Computed values

C18H10S4 [P-1]
functional: HSE06+D3(BJ)
volume per atom: 11.8 Å3/atom

Cu₂GaAsSe₄ [#82]
functional: HSE06
volume per atom: 23.4 Å3/atom

HfZr₂Pt₄Bi₄ [#42]
functional: MACE-MPA-0+D3(BJ) (machine-learned potential)
volume per atom: 24.4 Å3/atom

Ti₅W [#191]
functional: MS0
volume per atom: 16.5 Å3/atom